Calculated properties

Q: What does r2SCAN give for LiAcS2 (P212121)?
A: The ΔH$_f$ is -2.1 eV/atom.

Task: estimate the r2SCAN result for Ca$_2$BN$_2$(N$_3$) (No. 10).
Answer: ΔH$_f$ -0.8 eV/atom

Task: estimate the r2SCAN result for ZrFe$_2$P$_2$ (No. 139) (no spin).
Answer: D$_{calc}$ 6.98 g/cm3, cohesive energy 5.15 eV/atom and DOS at E$_F$ 0.411 per eV per atom

Task: estimate the PBE result for ordered MnBr$_{0.5}$Cl$_{1.5}$ (No. 164).
Answer: magnetic moment 0.8 μB/atom

Q: What does r2SCAN give for Cu$_2$O(SeO$_4$) (No. 15)?
A: The magnetic moment is 0.0 μB/atom.

Task: estimate the HSE06 result for Tl$_3$CdF$_5$ (No. 129).
Answer: computed band-gap energy 3.4 eV

Task: estimate the r2SCAN result for Ni$_3$Fe$_3$O$_8$ (No. 12).
Answer: atomic volume 10 Å³/atom

Q: What does r2SCAN+rVV10 give for Mn$_9$Se$_8$Br$_2$ (No. 3)?
A: The ΔH$_f$ is -0.9 eV/atom.